Q: What does r2SCAN give for ScAl3O6 (R-3) (remark: doubtful: it includes the strain energy of another functional's geometry)?
A: The energy relative to the R3 ordering is 17.72 meV atom⁻¹.

Task: estimate the LAK result for Li2NbTaO6 (R-3, rhombohedral) (R-3 chemical order, 0% hetero-pairs) (remark: doubtful: it includes the strain energy of another functional's geometry).
Answer: energy relative to the R3 ordering -2.077 meV atom⁻¹

Q: What does PBE give for Na2NbSbO6 (R-3, rhombohedral) (R-3 chemical order, 100% hetero-pairs)?
A: The energy relative to the R3 ordering is 1.639 meV atom⁻¹.

Task: estimate the PBEsol result for ordered Al1.5Ga0.5O3 (R-3, rhombohedral) (remark: doubtful: it includes the strain energy of another functional's geometry).
Answer: energy relative to the R3 ordering 1.610 meV atom⁻¹

Q: What does SevenNet-0 (machine-learned potential) give for Sc3GaO6 (R-3, rhombohedral)?
A: The energy relative to the R3 ordering is -7.211 meV atom⁻¹.

Task: estimate the LDA result for ScIn3O6 (R32, rhombohedral) (R32 chemical order, 38% hetero-pairs) (remark: doubtful: it includes the strain energy of another functional's geometry).
Answer: energy relative to the R3 ordering -0.686 meV atom⁻¹

Q: What does SevenNet-0 (machine-learned potential) give for InGaAl2O6 (R32, rhombohedral) (R32 chemical order, 0% hetero-pairs)?
A: The energy relative to the R3 ordering is 0.862 meV atom⁻¹.

Task: estimate the HSE06 result for Ga3ScO6 (R32) (remark: doubtful: it includes the strain energy of another functional's geometry).
Answer: energy relative to the R3 ordering 9.608 meV atom⁻¹

Task: estimate the MACE-MPA-0 (machine-learned potential) result for ordered In1.5Ga0.5O3 (R-3, rhombohedral) (R-3 chemical order, 12% hetero-pairs).
Answer: energy relative to the R3 ordering 6.555 meV atom⁻¹

Task: estimate the rev-vdW-DF2 result for CdP2SnS6 (R-3) (R-3 order with 0% unlike pairs).
Answer: energy relative to the R3 ordering 6.053 meV atom⁻¹

Task: estimate the PBE result for ordered In0.5Ga1.5O3 (R-3, rhombohedral) (R-3 chemical order, 12% hetero-pairs).
Answer: energy relative to the R3 ordering 1.917 meV atom⁻¹

Task: estimate the revPBE result for Ga3AlO6 (R32) (R32 order with 38% unlike pairs) (remark: doubtful: it includes the strain energy of another functional's geometry).
Answer: energy relative to the R3 ordering 0.611 meV atom⁻¹

Q: What does optB88-vdW give for Li2SbAsO6 (R-3) (R-3 order with 100% unlike pairs) (remark: doubtful: it includes the strain energy of another functional's geometry)?
A: The energy relative to the R3 ordering is 1.704 meV atom⁻¹.

Q: What does PBEsol give for TlInV2O6 (R-3, rhombohedral) (R-3 chemical order, 100% hetero-pairs)?
A: The energy relative to the R3 ordering is 9.324 meV atom⁻¹.

Task: estimate the revTPSS result for Sc2InGaO6 (R-3, rhombohedral) (R-3 chemical order, 100% hetero-pairs) (remark: doubtful: it includes the strain energy of another functional's geometry).
Answer: energy relative to the R3 ordering 9.919 meV atom⁻¹